Computed values

compound & case & functional & remark & NQCC C_Q for ¹⁷O [MHz] \\
\hline
underdense amorphous InGaZnO4 of density 4.75 g/cm³ & O atom (bonded to 1 Ga and 2 Zn at 1.81 to 1.92 Å), defect-free quenched configuration #8 & HSE06 on r2SCAN geometries & such values missed their lab check; a learned potential made the glass & 3.89 \\